Calculated properties

Formula  Case  Functional  Remark  Result
bare molybdenum(110)  reaction Ru(EtCp)2 → C14H17Ru* + H* (by C-H scission; Ru(EtCp)2 = bis(ethylcyclopentadienyl)ruthenium) at a full inhibitor layer of pyridine (bound by pyridine → C5H4N* + ½ H2; 4.6 per nm²), 1.54 nm² supercell  optB88-vdW//r2SCAN+rVV10  not checked against measurements; the inhibitors move aside, over an unknown barrier  apparent barrier (transition state vs. separated reactants) 1.16 eV; ΔE‡ (from the adsorbed state) 2.09 eV; E_TS(inhibited) − E_TS(uninhibited), each at its best site 3.64 eV; ΔE_rxn (separated reactants → adsorbed products) 0.69 eV
pristine TiN(100)  reaction RuO4 → RuO3* + O* at a full inhibitor layer of HCOOH (bound by HCOOH → CHO2* + ½ H2; 5.6 per nm²), 1.78 nm² supercell  rev-vdW-DF2//r2SCAN+rVV10  not checked against measurements; its electronic state is in doubt  apparent barrier (transition state vs. separated reactants) 0.28 eV; E_TS(inhibited) − E_TS(uninhibited), each at its best site 5.89 eV
bare ruthenium(0001)  reaction [C6H13S]* + Ru(tmm)(CO)3 → [C6H13S]Ru(tmm)(CO)2* + CO (Ru(tmm)(CO)3 = tricarbonyl(trimethylenemethane)ruthenium) at a full inhibitor layer of hexanethiol (bound by HexSH → C6H13S* + ½ H2; 5.7 per nm²), less one molecule per cell,, 1.57 nm² supercell  rev-vdW-DF2//r2SCAN+rVV10  not checked against measurements; from a constrained structure, not a true saddle  apparent barrier (transition state vs. separated reactants) 2.22 eV; ΔE‡ (from the adsorbed state) 2.72 eV
a-SiO2 with an OH site density of 4.1 sites/nm²  reaction O-H* + RuO4 → O-RuO3(OH)* at a full inhibitor layer of trimethoxy(phenyl)silane (bound by SiPh(OMe)3 + H* → SiC8H11O2* + CH4O; 2.1 per nm²), 1.45 nm² supercell  optB88-vdW//r2SCAN+rVV10  not checked against measurements; one patch of a glass that a learned potential made; the slab has a lower form  apparent barrier (transition state vs. separated reactants) 0.85 eV; ΔE‡ (from the adsorbed state) 1.44 eV; E_TS(inhibited) − E_TS(uninhibited), each at its best site 0.32 eV; ΔE_rxn (separated reactants → adsorbed products) 0.65 eV
a-Al2O3 with an OH site density of 7.2 sites/nm²  reaction O-[C3H9Si]* + MoO2Br2 → O-MoO2Br* + [C3H9Si]Br at a full inhibitor layer of (dimethylamino)trimethylsilane (bound by SiMe3(NMe2) + H* → SiC3H9* + C2H7N; 2.7 per nm²), less one molecule per cell,, 1.11 nm² supercell  ωB97M-V//r2SCAN+rVV10  not checked against measurements; one patch of a glass that a learned potential made; the slab has a lower form  apparent barrier (transition state vs. separated reactants) 0.05 eV; ΔE‡ (from the adsorbed state) 1.48 eV; ΔE_rxn (separated reactants → adsorbed products) -0.97 eV; ΔE_rxn (separated reactants → separated products) -0.35 eV
bare tungsten(110)  reaction [C5H4N]* + Mo(PhEt)2 → [C5H4N]Mo(PhEt)* + PhEt (Mo(PhEt)2 = bis(ethylbenzene)molybdenum) at a full inhibitor layer of pyridine (bound by pyridine → C5H4N* + ½ H2; 4.7 per nm²), 1.48 nm² supercell  rev-vdW-DF2//r2SCAN+rVV10  not checked against measurements; a structure isn't fully relaxed; from a constrained structure, not a true saddle  apparent barrier (transition state vs. separated reactants) 4.43 eV
bare copper(111)  reaction AlMe2(OiPr) → AlMe(OiPr)* + Me* (AlMe2(OiPr) = isopropoxodimethylaluminium) at a full inhibitor layer of butanethiol (bound by BuSH → C4H9S* + ½ H2; 6.1 per nm²), 1.48 nm² supercell  optB88-vdW//r2SCAN+rVV10  not checked against measurements; from a constrained structure, not a true saddle; the inhibitors move aside, over an unknown barrier  apparent barrier (transition state vs. separated reactants) 4.31 eV; ΔE‡ (from the adsorbed state) 4.85 eV; E_TS(inhibited) − E_TS(uninhibited), each at its best site 5.10 eV
amorphous Si3N4 with 4.3 NH2 and 4.3 NH per 100 Å² of surface  reaction N-H* + HfCl4 → N-HfCl3* + HCl at a full inhibitor layer of trichloro(propyl)silane (bound by Si(nPr)Cl3 + H* → SiC3H7Cl2* + HCl; 2.6 per nm²), less one molecule per cell,, 1.16 nm² supercell  optB88-vdW//r2SCAN+rVV10  not checked against measurements; an unconfirmed saddle; its edge-sharing tetrahedra may be unusually reactive; one patch of a glass that a learned potential made; the slab has a lower form  apparent barrier (transition state vs. separated reactants) 0.96 eV; ΔE‡ (from the adsorbed state) 1.61 eV; E_TS(inhibited) − E_TS(uninhibited), each at its best site 2.18 eV
a-HfO2 with an OH site density of 6.7 sites/nm²  reaction O-H* + HfCl4 → O-HfCl3* + HCl at a full inhibitor layer of methanesulfonic acid (bound by MeSO3H + OH* → CH3SO3* + H2O; 4.2 per nm²), less one molecule per cell,, 1.19 nm² supercell  optB88-vdW//r2SCAN+rVV10  not checked against measurements; one patch of a glass that a learned potential made; the reference layer relaxed to a lower form  apparent barrier (transition state vs. separated reactants) -0.51 eV; ΔE‡ (from the adsorbed state) 0.70 eV; E_TS(inhibited) − E_TS(uninhibited), each at its best site 0.98 eV; ΔE_rxn (separated reactants → separated products) -0.54 eV